DFT results

optB86b-vdW on r2SCAN geometries run on TaSi2 (P6222), W on Ta's site, rich limits set by the pure elements or spontaneous vacancies, ignoring other compounds (remark: not checked against measurements) finished: defect formation energy of dissolved W, Ta-rich chemical potentials, bulk W reference = 0.68 eV, defect formation energy of dissolved W, Si-rich chemical potentials, bulk W reference = -0.68 eV
PBEsol on r2SCAN geometries run on interstitial Co in amorphous HfSiO4, charge -1, Fermi level at mid-gap, mean over cells' lowest sites (remark: not checked against measurements; a learned potential made the glass; this method may prefer other sites) finished: E_sol (ref. bulk Co) = 3.98 eV, incorporation energy relative to an isolated Co atom = -1.84 eV
r2SCAN run on interstitial Bi in amorphous SiO2, charge -1, Fermi level at mid-gap, mean over cells' lowest sites (remark: not checked against measurements; a learned potential made the glass) finished: E_sol (ref. bulk Bi) = 4.56 eV, incorporation energy relative to an isolated Bi atom = 2.28 eV
r2SCAN run on interstitial Ru atom in phosphosilicate glass with P/Si ratio 1/8, charge +1, Fermi level at mid-gap, mean over cells' lowest sites (remark: not checked against measurements; the glass is a bond-switching model) finished: E_sol (ref. bulk Ru) = 4.29 eV, incorporation energy relative to an isolated Ru atom = -1.98 eV
optB86b-vdW on r2SCAN geometries run on NiAl (Pm-3m), Ga replacing Al (Ga_Al), rich limits set by the pure elements or spontaneous vacancies, ignoring other compounds (remark: not checked against measurements) finished: defect formation energy of dissolved Ga, Ni-rich chemical potentials, bulk Ga reference = -0.73 eV, defect formation energy of dissolved Ga, Al-rich chemical potentials, bulk Ga reference = 0.34 eV
rev-vdW-DF2 on r2SCAN+rVV10 geometries run on amorphous phosphosilicate with a 1:8 phosphorus-to-silicon atom ratio (represented by Si32P4O74), one HF molecule, at one cell's lowest site, centred 2.25 Å from the nearest atom of the undisturbed glass, closest contact H to O 1.48 Å (remark: not checked against measurements; the glass is a bond-switching model) finished: solution energy E_sol (gas-phase reference, negative = bound) = -0.66 eV
PBEsol on r2SCAN geometries run on single Al impurity in carbon-doped silicon oxide (SiCOH) with 25% CH2 bridging, charge +3, Fermi level at mid-gap, mean over cells' lowest sites (remark: not checked against measurements; the glass is a bond-switching model) finished: E_sol (ref. bulk Al) = 5.80 eV, incorporation energy relative to an isolated Al atom = 1.99 eV
PBEsol on rescaled r2SCAN geometries run on PtAl2 (Fm-3m), H trapped at a vacancy of Al, H next to 1 Pt and 1 Al, including the vacancy's formation, H taken from H2 gas, removed Al referred to the pure element (remark: not checked against measurements) finished: heat of solution without zero-point correction = 2.38 eV, solution energy including r2SCAN zero-point energy = 2.40 eV
r2SCAN on r2SCAN+rVV10 geometries run on BPSG oxide with atomic ratios B/Si = 3/14 and P/Si = 2/14 (simulation cell Si28B6P4O75), one H2O molecule, at one cell's lowest site, centred 2.32 Å from the nearest atom of the undisturbed glass, closest contact H to O 1.54 Å (remark: not checked against measurements; the glass is a bond-switching model) finished: solution energy E_sol (gas-phase reference, negative = bound) = -0.78 eV
PBE0-D3(BJ) on r2SCAN+rVV10 geometries run on a-SiCN:H (21 at.% H, Si46N32C26H28), one Ne atom, at one cell's lowest site, centred 2.54 Å from the nearest atom of the undisturbed glass, closest contact Ne to H 2.55 Å (remark: not checked against measurements; the glass is a bond-switching model) finished: solution energy E_sol (gas-phase reference, negative = bound) = -0.10 eV
RPBE on rescaled r2SCAN geometries run on Al3Sc (Pm-3m), P trapped at a vacancy of Sc, P next to 8 Al and 1 Sc, including the vacancy's formation, P taken from PH3 with release of H2, removed Sc referred to the pure element (remark: not checked against measurements) finished: heat of solution without zero-point correction = 2.76 eV, solution energy including r2SCAN zero-point energy = 2.58 eV
r2SCAN on r2SCAN+rVV10 geometries run on SiO2 glass, one triplet O2 molecule, at one cell's lowest site, centred 3.25 Å from the nearest atom of the undisturbed glass, closest contact O to O 3.23 Å (remark: not checked against measurements; a learned potential made the glass; the search can miss sites where the gas takes an electron or reacts) finished: solution energy E_sol (gas-phase reference, negative = bound) = -0.11 eV
RPBE on rescaled r2SCAN geometries run on Ir (Fm-3m), interstitial B atom (B_i), most stable site, B next to 6 Ir, B taken from B2H6 with release of H2 (remark: the same calculation in r2SCAN missed its lab check on heats of solution) finished: heat of solution without zero-point correction = 0.93 eV, solution energy including r2SCAN zero-point energy = 0.63 eV
r2SCAN+rVV10 on rescaled r2SCAN geometries run on RuAl (Pm-3m), F trapped at a vacancy of Al, F next to 2 Al and 2 Ru, one Ru atom moved from its own site to a site of Al, including the vacancy's formation, F taken from F2 gas, removed Al referred to the pure element (remark: not checked against measurements) finished: heat of solution without zero-point correction = 1.65 eV, solution energy including r2SCAN zero-point energy = 1.66 eV
optB86b-vdW on r2SCAN geometries run on TiAl3 (I4/mmm), Pd replacing Al (Pd_Al), the lowest of the inequivalent sites (remark: not checked against measurements) finished: Pd impurity formation energy, referenced to bulk Pd and bulk Al = -0.19 eV
PBEsol on r2SCAN geometries run on interstitial In in organosilicate glass (SiCOH) with a CH3/Si ratio of 2/3, charge +1, Fermi level at mid-gap, mean over cells' lowest sites (remark: not checked against measurements; the glass is a bond-switching model) finished: E_sol (ref. bulk In) = 0.97 eV, incorporation energy relative to an isolated In atom = -1.75 eV